a collision-limit estimate on PBE0-D3(BJ) predicts that the gas-phase reaction IrCl(cod) → IrCl + cod (cod: 1,5-cyclooctadiene) (remark: not checked against measurements; spin-orbit coupling is treated only roughly) has a log10 of an upper bound on the high-pressure rate constant in s⁻¹ (200 °C) of -28.4, a log10 of an upper bound on the high-pressure rate constant in s⁻¹ (300 °C) of -20.0 and a log10 of an upper bound on the high-pressure rate constant in s⁻¹ (400 °C) of -14.2. r2SCAN-D4//ωB97X-D3(BJ) predicts that gaseous MoCl4(OH) (name: tetrachloro(hydroxo)molybdenum) (remark: not checked against measurements) has a vertical ionization energy of 8.82 eV, an adiabatic ionization energy of 8.73 eV, a vertical electron affinity of 3.30 eV, an adiabatic electron affinity of 3.69 eV and an anion vertical detachment energy of 3.82 eV.